Simulation summary

Within r2SCAN meta-GGA, Al4CuLa2Pd3 (P-4m2) is found to have a first-neighbor distance r(Cu–Al) of 2.51 angstrom, a first-neighbor distance r(Pd–Al) of 2.51 angstrom and a first-neighbor distance r(La–Pd) of 3.29 angstrom.

SmZnTl (P63/mmc) was studied in r2SCAN meta-GGA, where its shear elastic modulus equals 48.1 GPa, its E-modulus equals 117 GPa, its Poisson ratio (ν) equals 0.21, its density ρ equals 9.74 g/cm³, its hydrostatic bulk modulus equals 66.0 GPa and its A^U equals 0.33.